adsorbed Ru(CO)$_4$ on the aluminum-terminated (100) surface of RuAl already bearing 7.4 CO per square nanometer (slab cell with a surface area of 1.07 nm²) was studied in RPBE//rev-vdW-DF2 (remark: a rough estimate, and no saddle), where its E$_{barrier}$ for adlayer penetration, from the gas phase equals 0.91 eV.
Ir(C$_2$H$_4$)$_2$(2,4-pentanedionate) adsorbed on Ir(211) with a precoverage of 7.7 CO per nm² (1.82 nm² cell, acac: acetylacetonate) was studied in RPBE//rev-vdW-DF2 (remark: a rough estimate, and no saddle; the path's top lies elsewhere), where its E$_{barrier}$ for adlayer penetration, from the gas phase equals 3.64 eV.
Within r2SCAN+rVV10//rev-vdW-DF2, H$_2$ adsorbed on Ru(0001) with an F precoverage of 11.8 nm⁻² (slab cell with a surface area of 1.02 nm²) (remark: a rough estimate, and no saddle) is found to have an E$_{barrier}$ for adlayer penetration, from the gas phase of 0.15 eV.
Within optB88-vdW//rev-vdW-DF2, MoCl$_4$ adsorbed on Si-terminated Mo$_3$Si(110) precovered with 5.9 I per nm² (slab cell with a surface area of 1.35 nm²) (remark: a rough estimate, and no saddle) is found to have an E$_{barrier}$ for adlayer penetration, from the gas phase of 0.38 eV.
Within rev-vdW-DF2, H2 adsorbed on Mo(321) precovered with 6.3 I per nm² (1.11 nm² cell) (remark: a rough estimate, and no saddle) is found to have an E$_{barrier}$ for adlayer penetration, from the gas phase of 0.38 eV.
Cu(hfac)(cod) adsorbed on Al-terminated θ-CuAl2(001) precovered with 3.8 C2H5 per nm² (1.83 nm² cell, cod: 1,5-cyclooctadiene, hfac: hexafluoroacetylacetonate) was studied in r2SCAN+rVV10//rev-vdW-DF2 (remark: a rough estimate, and no saddle; the path's top lies elsewhere), where its E$_{barrier}$ for adlayer penetration, from the gas phase equals 0.05 eV.
Within r2SCAN+rVV10//rev-vdW-DF2, Pt(CH2CHCH2)2 adsorbed on Si-terminated PtSi(011) (axes b < a < c) precovered with 5.7 I per nm² (1.58 nm² cell) (remark: a rough estimate, and no saddle) is found to have an E$_{barrier}$ for adlayer penetration, from the gas phase of 0.99 eV.
Within rev-vdW-DF2, Ti(CH3CH(CH3)O)4 adsorbed on Si-terminated C54-TiSi2(111) precovered with 4.4 I per nm² (1.82 nm² cell) (remark: a rough estimate, and no saddle; the path's top lies elsewhere) is found to have an E$_{barrier}$ for adlayer penetration, from the gas phase of 1.07 eV.